Al<sub>7</sub>BN<sub>8</sub> (space group Cm, No. 8), substitutional potassium impurity at the boron site (KB), ordered compound, μ<sub>i</sub> set to the pure elements by DFT-HSE06 (remark: not checked against measurements) -> energy of formation for net charge +4 with the electron chemical potential at the VBM 3.99 eV, energy of formation for net charge +3 with the electron chemical potential at the VBM 4.21 eV, energy of formation for net charge +1 with the electron chemical potential at the VBM 5.09 eV, energy of formation for net charge 0 with the electron chemical potential at the VBM 5.84 eV, energy of formation for net charge -1 with the electron chemical potential at the VBM 6.96 eV
(110)-oriented silicon in which every top surface atom carries one H atom, etch step (*Si)(*SiH)2Si(OH) + HF(g) → (*SiH)2SiF(OH) + *SiH (HF breaking the Si-Si back bond), periodic slab with a lateral area of 1.25 nm² by r²SCAN+rVV10 -> r(Si–F) (newly formed bond, product) 1.61 Å, r(Si–H) (newly formed bond, product) 1.49 Å